Calculated properties

r²SCAN run on V2Se(100) surface in C2/m, top layer Se, then V finished: E_vac − EF = 4.10 eV